| formula | symmetry | system | functional | remark | result |
|---|---|---|---|---|---|
| 3C-SiC | F-43m, cubic | silicon vacancy, 3C polytype, charge -1, spin 3/2, about Td symmetry, nucleus: C with 4 Si at 1.88 to 1.91 Å, 2.96 Å from the atom with the most spin, mean of 12 alike | HSE | - | isotropic ¹³C hyperfine coupling constant 4.83 MHz; dipolar ¹³C hyperfine coupling constant T (A∥ = a_iso + 2T) 1.20 MHz; N↑ − N↓ in the atom's Voronoi cell 0.031 electrons; Ns↑ − Ns↓ in the atom's PAW sphere 0.003 electrons; p-projected spin magnetization within the atom's PAW sphere 0.017 electrons |
| C | Fd-3m | F on C's site, charge -1, spin 1, about C3v symmetry, nucleus: C with 3 C at 1.46 to 1.48 Å, with the most spin, mean of 3 alike | r²SCAN on HSE06 geometries | in a test radical the isotropic part was over 25% off the all-electron value | isotropic ¹³C hyperfine coupling constant 91.5 MHz; dipolar ¹³C hyperfine coupling constant T (A∥ = a_iso + 2T) 30.9 MHz |